Computed values

DFT (LDA) run on Pt₃S₅Se₅Ti₂ [P1, no. 1], Bi(Ti) (next to 3 S and 3 Se), substitution level 1/4 finished: calculated gap between filled and empty levels = 0.000 eV
DFT-HSE06 run on ordered In₀.₅Ga₀.₅P₀.₂₅As₀.₇₅ [Pm, no. 6], P(In)⁰ (site 2 of 4), cell size N_atoms = 32 finished: calculated gap between filled and empty levels = 0.000 eV
DFT (LDA) run on half-Heusler LuPtSb, Pb(Sb), substitution level 1/8 finished: calculated gap between filled and empty levels = 0.000 eV
DFT-r2SCAN run on Pt2AgS3 [P-3m1], neutral Pt-on-Ag antisite, 36-atom cell (remark: doubtful: the moment doesn't fit the electron count, so bands are partly filled on this k-mesh) finished: calculated gap between filled and empty levels = 0.000 eV
DFT-PBEsol run on HgNaPbSb [F4̄3m, no. 216] finished: calculated gap between filled and empty levels = 0.000 eV
r2SCAN+D3(BJ) run on ordered AlP₀.₈₇₅As₀.₁₂₅ [Amm2, no. 38], Asᵢ⁰, cell size N_atoms = 32 finished: calculated gap between filled and empty levels = 0.000 eV
DFT-PBEsol run on NiO₆PtSr₂ [R3̄, no. 148] finished: calculated gap between filled and empty levels = 0.040 eV
AM05 run on ordered Ga₀.₅Al₀.₅As₀.₅Sb₀.₅ [P3m1, no. 156] finished: calculated gap between filled and empty levels = 0.000 eV
DFT-HSE06 run on Mo₂NdO₈Tl [P4/nnc, no. 126] finished: calculated gap between filled and empty levels = 4.575 eV, largest spin moment on one atom = 2.821 μB
DFT-HSE06 run on Ge₃Sb₂Se₂Te₄ [Cm, no. 8], V(Te)⁰ (site 2 of 4), cell size N_atoms = 33 finished: calculated gap between filled and empty levels = 0.000 eV
r2SCAN+D3(BJ) run on Se₄Te₃ [C2/m, no. 12], Sb(Se) (4-fold site), substitution level 1/20 finished: calculated gap between filled and empty levels = 0.000 eV
DFT-r2SCAN run on ordered In₀.₇₅Al₀.₂₅As₀.₅Sb₀.₅ [P3m1, no. 156], Ge(Sb) (site 2 of 2), substitution level 1/8 finished: calculated gap between filled and empty levels = 0.000 eV
DFT (LDA) run on aluminium nitride (AlN) [Fm3̄m, no. 225], Mo(Al), substitution level 1/27 finished: calculated gap between filled and empty levels = 0.596 eV
vdW-DF2 run on ordered W₀.₂₅Mo₀.₇₅S₁.₅Te₀.₅ [P3m1, no. 156], Re(Mo) (site 1 of 3), substitution level 1/9 finished: calculated gap between filled and empty levels = 0.000 eV
r2SCAN+D3(BJ)-ATM run on ordered In₀.₅Al₀.₅Cl₃, Se(Cl) in a sheet, substitution level 1/24 finished: calculated gap between filled and empty levels = 1.512 eV
DFT-HSE06 run on AsLiSn [R3̄m, no. 166], Ge(As), x_Ge = 12.5% finished: calculated gap between filled and empty levels = 0.000 eV
DFT-HSE06 run on ordered Sn₀.₅Si₀.₁₂₅Ge₀.₃₇₅ [Pm, no. 6], V(Ge)⁰ (next to 1 Si and 3 Sn), cell size N_atoms = 32 finished: calculated gap between filled and empty levels = 0.000 eV
DD-r2SCANH run on YCd2BiO6 [R3], neutral O interstitial, 30-atom cell finished: calculated gap between filled and empty levels = 2.762 eV
r2SCANh run on Mo₂S₅TeW [P3m1, no. 156], V(S)⁰ (site 1 of 5), cell size N_atoms = 36 finished: calculated gap between filled and empty levels = 0.000 eV
DFT-r2SCAN run on ordered Sn₀.₂₅Ge₀.₃₁₂₅Si₀.₄₃₇₅ [P3m1, no. 156], V(Si)⁰ (site 2 of 7), cell size N_atoms = 48 (remark: doubtful: the moment doesn't fit the electron count, so bands are partly filled on this k-mesh) finished: calculated gap between filled and empty levels = 0.000 eV
DFT-PBEsol run on CoMg₂O₆W [R3, no. 146], Li(Mg) (site 1 of 2), substitution level 1/8 finished: calculated gap between filled and empty levels = 0.000 eV
DFT-HSE06 run on α-dilithium oxide, Re(Li), substitution level 1/32 finished: calculated gap between filled and empty levels = 1.991 eV, net spin moment of the cell = 4 μB, largest spin moment on one atom = 1.897 μB
DFT-HSE06 run on As₃CsZn₄ [P4/mmm, no. 123], V(As)⁰ (8-fold site), cell size N_atoms = 32 finished: calculated gap between filled and empty levels = 0.000 eV
DFT-r2SCAN run on orthorhombic diantimony trisulfide, Au(Sb) (5-fold site), substitution level 1/16 finished: calculated gap between filled and empty levels = 0.573 eV
DFT-HSE06 run on Ga7P2As2Sb3 [P1], Cd substituting for Ga (next to 4 Sb), 1 in 14 finished: calculated gap between filled and empty levels = 0.000 eV
DFT-HSE06 run on ordered HgS₀.₂₅Se₀.₇₅ [Pmn2₁, no. 31] finished: calculated gap between filled and empty levels = 0.039 eV
MS-PBEl run on β-moly disilicide [P6₂22, no. 180] finished: calculated gap between filled and empty levels = 0.186 eV
r2SCAN+rVV10 run on ordered W₀.₇₅Mo₀.₂₅S₀.₇₅Te₁.₂₅ [P1, no. 1], P(S) (site 3 of 3), substitution level 1/6 finished: calculated gap between filled and empty levels = 0.000 eV
DFT-HSE06 run on LiO₆RuSc₂ [P2₁/c, no. 14], Ca(Sc), substitution level 1/8 (remark: not the ground state) finished: calculated gap between filled and empty levels = 1.028 eV, net spin moment of the cell = 11 μB, largest spin moment on one atom = 1.816 μB
AM05 run on As₅Ga₇Sb₂ [P1, no. 1], V(Sb)⁰ (site 2 of 2), cell size N_atoms = 28 finished: calculated gap between filled and empty levels = 0.000 eV
DFT-PBEsol run on ordered In₀.₇₅Ga₀.₂₅As [Amm2, no. 38], B(Ga), substitution level 1/4 finished: calculated gap between filled and empty levels = 0.000 eV
DFT-r2SCAN run on AsIn₃NP [Cm, no. 8] finished: calculated gap between filled and empty levels = 0.000 eV